Computed values

With r²SCAN, we obtain for monoclinic AlNbO4 in C2/m an E_f of -3.1 eV per atom.
With r²SCAN, we obtain for Cu2PS4 in I-4 a net spin moment of 0.1 μB per atom.
With r²SCAN, we obtain for Ni2PdSi4 in R-3m a compression modulus of 170 GPa.
Calculations on MgTe3O8 in C2/c with HSE yield a V/N of 13 Å^3/atom.
Measurements on Al2Se3 (Cc) find a band gap of 3.1 eV (α, monoclinic). Calculations on Al2Se3 in Cc (start: r²SCAN) with GW (G0W0@r2SCAN) yield a calculated E_g of 3.6 eV.
With Boltzmann equation in the hybrid HSE06, we obtain for Cu2ZnIn2S5 in C222_1 (temperature: 300) an average lattice thermal conductivity at room temperature (HSE06) of 7.65 W/m·K, a min. principal κ_L (300 K, BTE, HSE06) of 7.16 W/m·K, a ratio of maximum to minimum directional lattice thermal conductivity at room temperature from the Boltzmann transport equation with HSE06 of 1.13 and an average fractional linewidth Γ/ω at room temperature from the HSE06 phonon BTE of 2.16 %.
Calculations on Zn2HfO4 in P4_122 with B3LYP yield a static k value of 16.
Calculations on CsPt2P2 in I4/mmm with r²SCAN yield a calculated E_g of 0.0 eV.
Calculations on Bi3Te2Se2 in R-3m with HSE06, intrinsic part, bands filled at 300 K yield a spin-Hall conductivity (SHC) at the HSE06 level of 103 ħ/e S/cm and a SHC for spin along the spin-current direction (HSE06) of 4 ħ/e S/cm.
Calculations on Pr5As4S in I4/m with r²SCAN yield a shear elastic modulus of 50 GPa and an elastic modulus of 124 GPa.
Calculations on Pd5Al3 in Pbam with r²SCAN yield a shear elastic modulus of 54 GPa and an elastic modulus of 146 GPa.
Calculations on LaSnF7 in P2_1/c with r²SCAN yield an E_f of -3.5 eV per atom.